DFT results

a W adatom on Ru(10-10) was studied in PBEsol, where its distance to the closest Ru atom at the transition state for the easiest surface hop equals 2.27 Å, its adatom height at the transition state of the easiest hop, relative to the clean surface's outermost atom equals 1.37 Å, its Bader charge at the saddle point of the lowest-barrier hop equals 0.45 e and its Hirshfeld spin moment (absolute value) of the diffusing adatom at the top of the lowest hopping barrier equals 0.00 μB.